Calculated properties

When FeSi2 (Cmce) is calculated with Boltzmann equation in r2SCAN, the proportion of κ_L due to wave-like phonon tunnelling at 300 K (Boltzmann equation, r2SCAN) is 2.73 %, the ratio of largest to smallest principal lattice thermal conductivity at 300 K from the phonon Boltzmann equation at the r²SCAN level is 1.02, the lowest principal lattice thermal conductivity at 300 K from the phonon Boltzmann equation with r2SCAN force constants is 26.59 W/mK, the mean fractional phonon linewidth ⟨Γ/ω⟩ at T = 300 K from r²SCAN is 0.3 % and the Tr(κ_L)/3 at 300 K from DFT (r2SCAN) and the Boltzmann transport equation is 26.91 W/mK. In the lab, FeSi2 (Cmce) shows a thermal conductivity of 4 W/(m K) (β, 300 K, lattice part, n-type).